DFT results

compound	space group	case	functional	remark	directionally averaged hole effective mass (harmonic mean) [m₀]
ordered AgIn₀.₅Ga₀.₅O₂	P2/c	superlattice with a 2 + 2 repeat	mBEEF	doubtful	0.793
SnPbO₂	Pm	superlattice with a 3 + 3 repeat	r²SCAN+rVV10	-	1.390
SnMgSeTe	P63mc	-	hybrid DFT (HSE06)	-	0.447
RhSbS	P2₁3	-	DFT (PBEsol)	-	0.399
Y₂CSe	R3m	-	SCAN	-	0.591
B₂AsP	Pmc2₁	-	DFT (r2SCAN)	-	0.309
KTiO3	C2/m	-	DFT (PBEsol)	doubtful	3.093
MgSiAsP	P-4	superlattice with a 2 + 2 repeat	SCAN+rVV10	-	0.321